formula  symmetry  case  method  remark  result
tetragonal indium titanium nitride InTiN2  #129  -  r2SCAN  -  volume per atom 13.3 Å³ per atom
cubic sodium gallium tin antimonide NaGa4SnSb3  #215  -  HSE06 with spin-orbit coupling  -  HSE06 band gap including spin–orbit coupling 0.08 eV; signed inversion gap at the HSE06 level (positive if normal, negative if inverted) 0.08 eV
orthorhombic Co2MnO5(OH)  #31  (012)-oriented surface  r²SCAN+rVV10  -  γ_surf 1.56 J/m2
NbWMn4  P63mc  u: 6.4, j: 0.82, double counting: fixed, bands: r2scan, kelvin: 600  r²SCAN+DMFT at 600 K with U = 6.4 eV, J = 0.82 eV and a fixed double counting, paramagnetic  -  PM-state E_gap (DMFT) 0.0 eV; maximum persistent local magnetic moment along one axis in the paramagnetic state (DMFT) 1.03 μ_B; largest instantaneous local magnetic moment along one axis from DMFT 2.33 μ_B
monoclinic lead zirconium oxide Pb3ZrO5  #11  -  r²SCAN+rVV10  -  volume per atom 17.5 Å³ per atom
tetragonal cadmium germanium nitride  #92  carriers: holes  HSE06  -  minimum vertical separation between the two highest valence bands near the VBM (HSE06) 0.17 eV
Li2VMo3N6  P63/mcm  -  r2SCAN  -  max. atomic moment 0.90 μ_B; J_s 0.11 T; modulus of the electron spin polarization P(E_F) 72 %; E(lowest non-FM order) − E(FM) 11 meV per magnetic atom
tetragonal ruthenium tetraboride  #137  -  the RPA on formation and cohesion (on r²SCAN's orbitals)  -  E_f (RPA) 0.01 eV per atom; E_coh (RPA) 5.78 eV per atom
monoclinic silver indium zirconium telluride AgInZrTe4  #12  -  r²SCAN+rVV10  -  calculated smallest direct band-gap energy E_g,dir 0.30 eV
tetragonal strontium aluminum hafnium oxide Sr2Al2HfO7  #113  -  r2SCAN  -  volume per atom 14.9 Å³ per atom
cubic calcium scandate  #227  -  HSE06  -  calculated smallest direct band-gap energy E_g,dir 5.80 eV
orthorhombic intermetallic NiRuCuZn3  #38  -  r2SCAN  -  G-modulus 67 GPa; modulus of elasticity in tension 178 GPa
BaSrYTaO6  P42/n  -  r2SCAN  -  clamped-ion permittivity ε_∞ computed with the r2SCAN functional 4.16
trigonal titanium niobium phosphide Ti3NbP5  #156  -  r²SCAN+rVV10  -  E_form -1.11 eV per atom
YZn2MoO6  Pca21  -  r2SCAN  the magnetic order is undecided  max. atomic moment 0.50 μ_B; J_s 0.04 T; modulus of the electron spin polarization P(E_F) 88 %; E(lowest non-FM order) − E(FM) -5 meV per magnetic atom
Cu3FeRh4O9  P-6m2  -  r²SCAN+U+rVV10  -  crystallographic density D_x 6.83 g/cm3; ΔE vs. competing phases 29 meV atom⁻¹